Pb3SnSe4 [C2/m] by DFT-r2SCAN -> ΔEf -0.61 eV per atom
Y3PAs2 [I4/mmm] by MS1 (remark: doubtful: it includes the strain energy of another functional's geometry) -> ΔEf -1.70 eV per atom
Hg5ZnS2Te4 [P3m1] by DFT-r2SCAN -> lattice parameter a 4.447 Å, cell parameter along the c axis 21.79 Å, density 7.308 g/cm^3, mean nearest-neighbor separation 2.647 Å, mean S NN distance 2.431 Å
SrNiPdGaSi [P4/nmm], periodic 1/1 multilayer by WC -> density of states N(E) averaged over approximately EF ± 0.4 eV 0.569 states/eV per atom